LDA predicts that a (100)-oriented surface of intermetallic La$_{4}$Ag$_{3}$Sn (space group I4/mmm) (d$_{slab}$ = 8.1 Å) has an E$_{vac}$ − E$_{F}$ of 3.43 eV.

r2SCAN predicts that a neutral H interstitial in CaAu6Zn6 (space group P6/mmm) (39-atom cell) has a near-Fermi-level density of states (DOS, window half-width ≈ 0.4 eV) of 0.297 states/eV per atom.